rhombohedral WTi3C4 [#166] by r2SCAN meta-GGA → rigidity modulus 216 GPa, modulus of elasticity 521 GPa
triclinic Nb7Zr8LiC16 [#2] by r2SCAN meta-GGA → rigidity modulus 185 GPa, modulus of elasticity 447 GPa
orthorhombic ZrLa2O5 [#62] by r²SCAN+rVV10 → rigidity modulus 53 GPa, modulus of elasticity 140 GPa
rhombohedral ScAgSe2 [#160] by r²SCAN+rVV10 → rigidity modulus 16 GPa, modulus of elasticity 45 GPa
hexagonal Al3BC3 [#194] by r2SCAN meta-GGA → rigidity modulus 62 GPa, modulus of elasticity 166 GPa [lab value: Al3BC3 (phase not stated): shear modulus = 64 GPa (ceramic), Young's modulus = 163 GPa (ceramic)]
hexagonal Co3MnYB [#191] by r2SCAN meta-GGA → rigidity modulus 45 GPa, modulus of elasticity 121 GPa
orthorhombic CuTi2Si4 [#63] by DFT (PBEsol) → rigidity modulus 109 GPa, modulus of elasticity 262 GPa
trigonal Zr6O [#162] by r2SCAN meta-GGA → rigidity modulus 55 GPa, modulus of elasticity 142 GPa
orthorhombic BeZr3P2 [#62] by r2SCAN meta-GGA → rigidity modulus 100 GPa, modulus of elasticity 246 GPa
monoclinic GaAgSeS [#9] by r²SCAN+rVV10 → rigidity modulus 17 GPa, modulus of elasticity 46 GPa
hexagonal Co5ZrSi3 [#176] by r2SCAN meta-GGA → rigidity modulus 105 GPa, modulus of elasticity 271 GPa
orthorhombic Pt2Ba7Na3 [#65] by r2SCAN meta-GGA → rigidity modulus 8 GPa, modulus of elasticity 21 GPa